DFT results

Calculations on SiH3CH3(ads) → CH3(ads) + SiH3(ads) on Mo3Si(110) (Si termination, Cl precoverage 8.9 nm⁻²) (1.35 nm² cell) with RPBE//rev-vdW-DF2 (remark: the layer rearranges into a higher form than its reference, and a lower one may exist) yield an Ea from the adsorbed reactant of 4.38 eV, an activation barrier for the back reaction starting from separately adsorbed products of 1.26 eV and a transition-state energy relative to the gas-phase reactant of 4.44 eV.

Calculations on the reaction Rh(CF3C(O)CC(CF3)O)(CO)2* → Rh(CO)2* + CF3C(O)CC(CF3)O* on Rh(111) with rev-vdW-DF2 (remark: the saddle has no imaginary mode on a rigid slab; the barrier may be far too high, as the path may not begin at the reactant's lowest pose) yield a dTS(Rh-O), breaking bond of 2.31 angstrom.

With r2SCAN+rVV10, we obtain for the etch step (*N)2Si(OH)2 + H2O(g) → (*N)Si(OH)3 + *NH (H2O breaking the Si-N back bond; once the site has reacted with 1 H2O) on amorphous Si3N4 with 4.3 NH2 and 4.3 NH per nm² (at the Si that starts bonded to O at 1.65, O at 1.66, N at 1.74 and N at 1.74 Å, whose 1.74 Å bond breaks, 1.16 nm² cell) (remark: one patch of a glass that a learned potential made; one site of one small amorphous model; the surface is metastable, as it has a lower form) a ΔZPE‡ (relative to the adsorbed state) of -0.05 eV, a zero-point vibrational energy (ZPVE) contribution to the transition state energy relative to isolated reactants of 0.05 eV and a ZPE correction to the reactant adsorption energy of 0.1 eV.

Calculations on the complex formed by substitutional Hf on the Y site and an O interstitial in cubic yttria in Ia-3, #206 (charge 0, spin 1/2, on the Y site with 6 O at a mean 2.28 Å, about C1 symmetry) with DD-PBE0 on HSE06 geometries (remark: this charge is never the stable one) yield a spin population summed over all Hf atoms of -0.01 electrons, a spin population summed over all O atoms of 1.01 electrons and a spin population summed over all Y atoms of 0.00 electrons.

With ωB97M-V/SMD//B3LYP-D4, we obtain for the aqueous cleavage of the Si-N bond of Si(OSiH3)2(NH2)-NHSiH3 (a cluster model of silicon oxynitride) by H2F3⁻ (3 further explicit waters, etchant at 1 mol/L, associative path) (remark: this method missed its lab check) a Gibbs free energy change at 25 °C on going from the separated reactants to transition state 4 (breaking of the Si-N bond) of -43.5 kJ/mol and a ΔG of the product complex vs. separated reactants (25 °C) of -107.3 kJ/mol.

Calculations on the reaction Si-O + NH3 → Si-NH2 + H-O of one molecule with one Si-O bond in densified a-SiO2 (at one 1.62 Å bond picked as typical, with the attacked Si bonded to 4 O, and the leaving O to 2 Si at an angle of 125° to the bond) with r2SCAN on r2SCAN+rVV10 geometries (remark: barely checked against measurements; the glass is a bond-switching model; probably about 0.2 eV too low, to judge by coupled cluster on molecules; a higher saddle may lie on the way) yield an ETS (vs. free gas + empty glass) of 2.70 eV.

Calculations on V dissolved in hexagonal ZrB2 (zirconium diboride) in P6/mmm, #191 (rich limits set by the pure elements or spontaneous vacancies, ignoring other compounds) with DFT (r2SCAN) (remark: this method missed its lab check; may not be converged with the cell's size; this route is in doubt) yield a Zr-rich equilibrium activation enthalpy of diffusion via V_Zr, with its most stable site as the zero of energy of 10.46 eV and a Q (V_Zr mechanism, equilibrium, B-rich, from the most stable site) of 7.26 eV.

Calculations on an ordered monolayer of the alcohol C8H18O (R-OH → RO* + ½ H2, R = octyl) on clean Al(111) (4.84 molecules per nm², 1 per cell) with r2SCAN+rVV10 on rev-vdW-DF2 geometries (remark: this kind of calculation missed its lab check; such changes were mostly too negative; a thicker slab binds a little more weakly) yield a ΔΦ of -2.36 eV.